Simulation summary

| crystal | symmetry | case | method | workfunction [eV] |
|---|---|---|---|---|
| TiW<sub>3</sub> | P4/mmm, tetragonal | (100) surface plane, terminated by 2 W over TiW | r2SCAN | 4.99 |
| gamma-Nb<sub>4</sub>N<sub>3</sub> | - | (101) surface plane, terminated by a half layer of Nb over NbN | r2SCAN | 3.32 |
| MnCo<sub>3</sub> | P-6m2, hexagonal | (0001) surface plane, terminated by Co over Mn | r2SCAN | 5.15 |
| pyrite-type GeN<sub>2</sub> | Pa-3, cubic | (210) surface plane, terminated by a half layer of N over a half layer of Ge, a half layer of N and N | r2SCAN | 4.95 |
| B2 YbCd | - | (111) surface plane, terminated by Yb over Cd | r2SCAN | 2.63 |
| Zr2Al3 | Fdd2 | (010) surface, ending in Al over Zr | r2SCAN | 4.24 |
| Nb<sub>2</sub>Mn<sub>3</sub>Ni | P6<sub>3</sub>/mmc, hexagonal | (10-11) surface plane, terminated by 2 Mn over Ni | r2SCAN | 4.19 |
| NaYbP<sub>2</sub>S<sub>6</sub> | P-1, triclinic | (100) surface plane, terminated by Na over S | r²SCAN+rVV10 | 3.38 |
| Pd<sub>3</sub>Te<sub>4</sub> | C2/m, monoclinic | (100) surface plane, terminated by Pd over Te | r2SCAN | 4.92 |
| Sc3C | R-3m | (10-11) surface, ending in Sc over C | r2SCAN | 2.77 |
| TaMo<sub>3</sub>B<sub>2</sub>C<sub>2</sub> | Amm2, orthorhombic | (011) surface plane, terminated by Ta over C | r2SCAN | 4.29 |
| Sc<sub>2</sub>BiSb | P6<sub>3</sub>/mmc, hexagonal | (10-11) surface plane, terminated by a half layer of Sb over Bi | r²SCAN+rVV10 | 4.67 |